Simulation summary

Ba3FeO9Ru2 (P63mc), Mössbauer hyperfine parameters of 99Ru | r²SCAN | average Mössbauer isomer shift (IS) referenced to ruthenium metal: -0.16 mm/s
AlRu4Zr3 (Pmmm), Mössbauer hyperfine parameters of 99Ru | r²SCAN | average Mössbauer isomer shift (IS) referenced to ruthenium metal: -0.18 mm/s
Y2NbRu5B2 (P4/mbm), 99Ru Mössbauer spectrum | r²SCAN | average Mössbauer isomer shift (IS) referenced to ruthenium metal: -0.17 mm/s
LaRu4Y (R3m), Mössbauer hyperfine parameters of 99Ru | r²SCAN | average Mössbauer isomer shift (IS) referenced to ruthenium metal: 0.13 mm/s
La4MgRu2 (P1), Mössbauer hyperfine parameters of 99Ru | r²SCAN | average Mössbauer isomer shift (IS) referenced to ruthenium metal: 0.04 mm/s
Ru4ScZr3 (Pmmm), Mössbauer hyperfine parameters of 99Ru | r²SCAN | average Mössbauer isomer shift (IS) referenced to ruthenium metal: -0.07 mm/s
AgCl6RuTl2 (C2/m), Mössbauer hyperfine parameters of 99Ru | r²SCAN+rVV10 | average Mössbauer isomer shift (IS) referenced to ruthenium metal: -0.66 mm/s
MgRu5Ta4 (P4/mmm), Mössbauer hyperfine parameters of 99Ru | r²SCAN | average Mössbauer isomer shift (IS) referenced to ruthenium metal: -0.08 mm/s
AlRu5Si2Y2 (P4/mbm), Mössbauer hyperfine parameters of 99Ru | r²SCAN | average Mössbauer isomer shift (IS) referenced to ruthenium metal: -0.39 mm/s
Ru4H3BC12O12 (Cm), Mössbauer hyperfine parameters of 99Ru | r²SCAN+rVV10 | average Mössbauer isomer shift (IS) referenced to ruthenium metal: -0.06 mm/s
B2Mg2Ru5Si (P4/mbm), Mössbauer hyperfine parameters of 99Ru | r²SCAN | average Mössbauer isomer shift (IS) referenced to ruthenium metal: -0.30 mm/s
Nb2Ru3Ir3 (Pmmm), 99Ru Mössbauer spectrum | r²SCAN | average Mössbauer isomer shift (IS) referenced to ruthenium metal: -0.05 mm/s
YRu2 (P63/mmc), 99Ru Mössbauer spectrum | r²SCAN | average Mössbauer isomer shift (IS) referenced to ruthenium metal: 0.14 mm/s
CrRu2 (C2/m), Mössbauer hyperfine parameters of 99Ru | r²SCAN | average Mössbauer isomer shift (IS) referenced to ruthenium metal: 0.07 mm/s
B2GaMo2Ru5 (P4/mbm), Mössbauer hyperfine parameters of 99Ru | r²SCAN | average Mössbauer isomer shift (IS) referenced to ruthenium metal: -0.21 mm/s
F6MgRuTl (Cm), Mössbauer hyperfine parameters of 99Ru | r²SCAN | average Mössbauer isomer shift (IS) referenced to ruthenium metal: -0.76 mm/s
Ti3MnRu4 (P4/mmm), 99Ru Mössbauer spectrum | r²SCAN | average Mössbauer isomer shift (IS) referenced to ruthenium metal: -0.03 mm/s
V3Ru5 (Pbam), 99Ru Mössbauer spectrum | r²SCAN | average Mössbauer isomer shift (IS) referenced to ruthenium metal: 0.02 mm/s
Ru5Ta2V (Pbam), Mössbauer hyperfine parameters of 99Ru | r²SCAN | average Mössbauer isomer shift (IS) referenced to ruthenium metal: -0.04 mm/s
MgO6Ru2 (P321), Mössbauer hyperfine parameters of 99Ru | r²SCAN | average Mössbauer isomer shift (IS) referenced to ruthenium metal: 0.01 mm/s
Ga2NbRu3 (P4/mmm), Mössbauer hyperfine parameters of 99Ru | r²SCAN | average Mössbauer isomer shift (IS) referenced to ruthenium metal: -0.39 mm/s
LiRu3Y4 (P4/mmm), Mössbauer hyperfine parameters of 99Ru | r²SCAN | average Mössbauer isomer shift (IS) referenced to ruthenium metal: -0.10 mm/s
Nb13Ru3 (Amm2), Mössbauer hyperfine parameters of 99Ru | r²SCAN | average Mössbauer isomer shift (IS) referenced to ruthenium metal: 0.01 mm/s
GeNbRu (Ima2), Mössbauer hyperfine parameters of 99Ru | r²SCAN | average Mössbauer isomer shift (IS) referenced to ruthenium metal: -0.34 mm/s